Calculated properties

gas-phase dissociative ionization e⁻ + GaH(OEt) → GaH + OEt⁺ (rearranged) + 2 e⁻
functional: r²SCAN-D4//ωB97X-D3(BJ)
remark: not checked against measurements
thermochemical threshold energy at 0 K: 8.83 eV

gas-phase dissociative electron attachment e⁻ + Nb(OMe)2 → Nb(OMe) + OCH3⁻
functional: CCSD(T)//ωB97X-D3(BJ)
remark: not checked against measurements
thermochemical threshold energy at 0 K: 3.85 eV

dissociative (e,2e) reaction of gas-phase WCl2 leading to neutral WCl and the Cl⁺ ion
functional: r²SCAN-D4//ωB97X-D3(BJ)
remark: not checked against measurements; a ground state's spin is unsure
thermochemical threshold energy at 0 K: 17.58 eV

electron-impact dissociative attachment of BFCl gas forming BCl and F⁻
functional: ωB97M-V//ωB97X-D3(BJ)
remark: not checked against measurements
thermochemical threshold energy at 0 K: 1.96 eV

electron-impact dissociative attachment of ZnCl(OAc) gas forming Zn(OAc) and Cl⁻
functional: PBE0-D3(BJ)//ωB97X-D3(BJ)
remark: not checked against measurements
thermochemical threshold energy at 0 K: 0.86 eV

gas-phase ion-pair dissociation e⁻ + ZrCl2Br2 → ZrClBr2⁺ + Cl⁻ + e⁻
functional: r²SCAN-D4//ωB97X-D3(BJ)
remark: not checked against measurements
thermochemical threshold energy at 0 K: 9.01 eV

the gas-phase dissociative ionization e⁻ + AlMe(OH2) → Al(OH2) + CH3⁺ + 2 e⁻
functional: ωB97M-V//ωB97X-D3(BJ)
remark: not checked against measurements; a structure keeps a stray imaginary mode
thermochemical threshold energy at 0 K: 12.83 eV

gas-phase ion-pair formation e⁻ + AlH2(SMe) → AlH2⁺ + SMe⁻ + e⁻
functional: B2GP-PLYP-D3(BJ)//ωB97X-D3(BJ)
remark: not checked against measurements
thermochemical threshold energy at 0 K: 9.18 eV